First-principles data

Y3Sb2Te (P-3m1)
functional: the Boltzmann equation for a metal (on r2SCAN's electron-phonon coupling, with PBEsol's spin-orbit correction)
electron mean free path λ at 300 K (r2SCAN, with any SOC correction): 12.1 nm
r2SCAN electron-phonon resistivity at 300 K, SOC-corrected where applicable: 22.60 μΩ·cm
r2SCAN square-wire resistivity ρ (w = 8 nm, T = 300 K, any SOC correction included): 52.8 μΩ·cm
r2SCAN Drude scattering time τ of electrons at 300 K, including any SOC correction: 15.9 fs
resistivity anisotropy ρ_max/ρ_min (r2SCAN, with any spin-orbit correction): 1.26
r2SCAN electron-phonon resistivity at 300 K in the lowest-resistivity direction, including any SOC correction: 21.02 μΩ·cm

KZr5S8 (C2/m)
functional: r2SCAN
shear modulus: 32 GPa
E-modulus: 82 GPa

S8ScTi4 (R-3m)
functional: r2SCAN
mean atomic volume: 18.9 Å^3/atom

Re3Fe13 (Amm2)
functional: r2SCAN
B_0: 218 GPa

CaPbZr2O6 (Pmc21)
functional: DD-r2SCANH with spin-orbit coupling
computed E_g: 4.78 eV

BiNaS2(10-14) slab (R-3m)
functional: r2SCAN+rVV10
E_vac − E_VBM: 5.02 eV

Al4InSb5 (Imm2)
functional: AMSET without the carriers' screening of phonons (r2SCAN's bands fitted to HSE06's, with spin-orbit coupling)
fraction of hole scattering due to polar phonons in the pure crystal at 600 K: 85 %
AMSET p-type PF_best/PF_worst at 600 K and the optimal doping for the best axis: 1.6
maximum p-type power factor along the best axis at 600 K from AMSET: 36.0 μW/(cm K²)
AMSET electrical conductivity at 600 K for a hole concentration of 10¹⁹ cm⁻³: 136 S/cm
AMSET-calculated mobility at 600 K for a hole concentration of 10¹⁹ cm⁻³: 85 cm²/(V s)

Y3CBi (Cmcm), (130) surface
functional: r2SCAN
γ_surf: 0.79 J m⁻²